Simulation summary

r2SCAN with HSE06's shift gives amorphous hafnium lanthanum scandium oxide (Hf0.56La0.39Sc0.05O1.78) (remark: a learned potential made the glass) a calculated Tauc optical gap of 5.51 eV and an index of refraction at 633 nm of 2.048.
r2SCAN with HSE06's shift gives amorphous Si88Ba6Ge6 oxide (remark: a learned potential made the glass) a calculated Tauc optical gap of 6.19 eV and an index of refraction at 633 nm of 1.501.
r2SCAN with HSE06's shift predicts that amorphous zirconium niobium hafnium oxide (Zr0.38Nb0.33Hf0.29O2.165) (remark: a learned potential made the glass) has a calculated Tauc optical gap of 4.36 eV and an index of refraction at 633 nm of 2.195.
r2SCAN with HSE06's shift gives amorphous indium tin germanium silicon oxide (In0.42Sn0.27Ge0.18Si0.13O1.79) (remark: a learned potential made the glass) a calculated Tauc optical gap of 2.76 eV and an index of refraction at 633 nm of 1.956.